DFT results

compound	symmetry	system	functional	remark	γ_surf [J/m^2]
Ba3SnN (10-10)	P63/mmc	-	DFT-r2SCAN	-	0.37
Mg3MnO4 (001)	I4/mmm	-	r2SCAN+U	-	0.99
Co2PdNb4Se12 (40-1)	C2/m	treated as non-magnetic	r2SCAN+rVV10	-	0.29
antiperovskite Sr3SnO (210)	-	-	DFT-r2SCAN	-	0.88
Sc3AgGa2	P-3m1	(0001) surface	DFT-r2SCAN	-	1.34
Sb(N3)3	P-1	(110) surface	r2SCAN+rVV10	-	0.22
Heusler Co2FeGe (211)	Fm-3m	-	r2SCAN+rVV10	-	2.59
RuIr2Si2 (11-23)	P-6m2	alternate slab termination	DFT-r2SCAN	perhaps lowered by a distortion	1.25
Li4LaP2 (0001)	R-3m	-	DFT-r2SCAN	-	0.57
Ta4ZnB (102)	P4/mcc	-	DFT-r2SCAN	-	2.94
SmNi2Sn2	P21/m	(013) surface, no spin	DFT-r2SCAN	perhaps lowered by a distortion	1.16
In32BP31 (100)	P-43m	-	r2SCAN+rVV10	-	1.08
BaGa2O4	P21	(011) surface	DFT-r2SCAN	-	1.06
NbGe2 (11-20)	P6222	-	DFT-r2SCAN	-	1.62
Ti3V2Si3 (10-11)	P63/mcm	-	DFT-r2SCAN	-	2.53
UCoGa (11-20)	P-62m	-	DFT-r2SCAN	-	1.68